compound & space group & case & functional & distance between W and its nearest neighbor P in the -1 charge state [Å] & displacement of W from the lattice site in charge state -1 [Å] \\
\hline
tetragonal InAlP$_{2}$ & P$\bar{4}$m2 & $\mathrm{W_{Al}}$ & HSE & 2.35 & 0.02 \\